Simulation summary

Within r2SCAN+rVV10, Y$_{4}$Te$_{3}$Se$_{2}$S$_{2}$ (C2/m) is found to have a single-crystal elastic constant C46 of 12.6 GPa.
Within r2SCAN meta-GGA, SrPtGa$_{4}$ (Cmcm) is found to have a reflectance at 450 nm of 63 %, a reflectance at 550 nm of 68 %, a reflectance at 633 nm of 68 % and a reflectance at 650 nm of 69 %.
Na$_{2}$LaAcTe$_{4}$ (P2/m) was studied in r2SCAN + SOC, where its spin-splitting energy ΔE (VB) equals 0.00 meV, its k-linear spin-splitting coefficient of the valence band equals 0.00 eV Å, its conduction-band spin splitting equals 0.00 meV and its spin-splitting parameter α of the conduction band equals 0.00 eV Å.
Sc$_{6}$ZnP$_{2}$ (P$\bar{6}$2m) was studied in r2SCAN meta-GGA, where its DOS at E$_{F}$ equals 0.46 per eV per atom.
Within r2SCAN+U+rVV10 shifted to the HSE06 gap, ordered K$_{0.5}$Na$_{0.5}$FeCl$_{4}$ (C2/m) is found to have a threshold energy for direct absorption of 1 per micrometer of 3.74 eV, a calculated optical absorption onset relative to E$_{g}$ of 0.07 eV, a threshold energy for direct absorption of 10 per micrometer of 3.88 eV, a coefficient of direct absorption for 589 nm light of 0.00 per μm and a limiting efficiency of a 0.5-micrometre-thick solar cell based on the direct absorption spectrum of 0.4 %.
Within r2SCAN+rVV10 shifted to the HSE06 gap, RbZnAuS2 (Cmme) is found to have a refractive index at 589 nm for light polarized along a of 2.61, a refractive index n$_{b}$ at 589 nm of 2.25 and a refractive index at 589 nm for light polarized along c of 2.47.
Sc$_{5}$BiSb$_{4}$ (Immm) was studied in r2SCAN+rVV10, where its interband imaginary permittivity ε″ at 0.5 eV equals 4.9, its interband imaginary permittivity ε″ at 0.75 eV equals 4.9, its interband imaginary permittivity ε″ at 1 eV equals 14, its interband imaginary permittivity ε″ at 1.25 eV equals 17, its interband imaginary permittivity ε″ at 1.5 eV equals 18 and its interband imaginary permittivity ε″ at 2 eV equals 16.
AgPdSe4 (P2/c) was studied in r2SCAN meta-GGA, where its interband imaginary permittivity ε″ at 0.5 eV equals 24, its interband imaginary permittivity ε″ at 0.75 eV equals 10, its interband imaginary permittivity ε″ at 1 eV equals 5.5, its interband imaginary permittivity ε″ at 1.25 eV equals 5.8, its interband imaginary permittivity ε″ at 1.5 eV equals 11 and its interband imaginary permittivity ε″ at 2 eV equals 14.
Ca6Au5Sn (Immm) was studied in r2SCAN meta-GGA, where its spectral width of the indefinite-permittivity range equals 0.00 eV and its mean ε2 over 800–2500 nm (interband only, no Drude term) equals 31.
Y2PdPt4Al3 (P-4m2) was studied in r2SCAN meta-GGA, where its V$_{zz}$(Y) equals 5.94 ×10²¹ V/m², its Y quadrupolar asymmetry parameter η$_{Q}$ equals 0.29, its V$_{zz}$(Pd) equals -3.48 ×10²¹ V/m², its Pd quadrupolar asymmetry parameter η$_{Q}$ equals 0.00, its absolute value of the nuclear quadrupole coupling constant of palladium equals 55.5 MHz and its highest zero-field quadrupole resonance frequency of the Pd nuclei equals 16.6 MHz.
Sr4BiPI2 (P2/m) was studied in HSE06 hybrid DFT, where its calculated energy gap equals 1.44 eV.
Within HSE06 hybrid DFT, C$_{28}$H$_{20}$Br$_{2}$HgN$_{8}$O$_{2}$ (P$\bar{1}$) is found to have a calculated direct gap E$_{g}$^dir of 2.50 eV, a bandgap calculated with spin–orbit coupling (SOC) of 2.50 eV and a calculated direct band gap with SOC of 2.50 eV.
Rb$_{2}$EuCdBi$_{2}$ (P$\bar{4}$m2) was studied in r2SCAN+rVV10, where its effective mass of electrons in the (001) plane equals 0.48 mₑ and its conduction-band effective mass along c equals 0.61 mₑ.
Within r2SCAN meta-GGA, La2Cu3In (Fmmm) is found to have an interband imaginary permittivity ε″ at 3 eV of 8.3 and an interband imaginary permittivity ε″ at 5 eV of 6.2.
Measurements on In2O3 (Ia-3) find a refractive index of 2.1 and an electronic permittivity of 3.95. In2O3 (Pbcn) was studied in r2SCAN shifted to the HSE06 gap, where its static refractive index n(0) equals 2.06, its electronic part of the relative permittivity (ε$_{el}$) equals 4.24, its index of refraction at 589 nm equals 2.14, its long-wavelength Δn equals 0.015, its refractive-index anisotropy at 589 nm equals 0.014 and its threshold energy for direct absorption of 1 per micrometer equals 2.97 eV.
ThReCl (P$\bar{3}$m1) was studied in r2SCAN+rVV10, where its heat of formation equals -1.13 eV per atom.